Q: What does TM give for In3Al3P5Sb (P3m1) (+1.5% biaxial strain in the (10-10) plane)?
A: The density of states N(E) averaged over approximately E$_{F}$ ± 0.4 eV is 0.092 states/eV per atom.

Q: What does LDA give for L10 MnGa (No. 123) (+1% [110] uniaxial strain) (remark: not the ground state)?
A: The density of states N(E) averaged over approximately E$_{F}$ ± 0.4 eV is 1.269 states/eV per atom and the largest single-site spin moment (m$_{max}$) is 2.698 μ_B.

Q: What does r2SCAN give for Fe2CoPd9 (P4/mmm) (+4.5% shear strain between [001] and [100])?
A: The density of states N(E) averaged over approximately E$_{F}$ ± 0.4 eV is 0.772 states/eV per atom, the degree of spin polarisation around E$_{F}$ is -49.71 % and the largest single-site spin moment (m$_{max}$) is 3.478 μ_B.

Q: What does LDA give for Fe$_{4}$PdPtB$_{4}$ (No. 83) (ferromagnetic (001) sheets with alternating magnetization)?
A: The density of states N(E) averaged over approximately E$_{F}$ ± 0.4 eV is 0.962 states/eV per atom and the largest single-site spin moment (m$_{max}$) is 1.607 μ_B.

Task: estimate the LDA result for Hf$_{4}$Zn$_{2}$In$_{5}$ (No. 10).
Answer: density of states N(E) averaged over approximately E$_{F}$ ± 0.4 eV 0.438 states/eV per atom

Q: What does HSE06 give for MgY$_{2}$Ni$_{9}$ (No. 160)?
A: The density of states N(E) averaged over approximately E$_{F}$ ± 0.4 eV is 0.267 states/eV per atom, the degree of spin polarisation around E$_{F}$ is 5.18 % and the largest single-site spin moment (m$_{max}$) is 0.678 μ_B.

Q: What does v2-sregTM give for Sr$_{2}$VNbO$_{6}$ (No. 12) (without spin polarization)?
A: The density of states N(E) averaged over approximately E$_{F}$ ± 0.4 eV is 0.373 states/eV per atom.

Q: What does HSE03 give for TaPt$_{3}$Se$_{8}$ (No. 12) (-1.6% [001] uniaxial strain)?
A: The density of states N(E) averaged over approximately E$_{F}$ ± 0.4 eV is 0.217 states/eV per atom.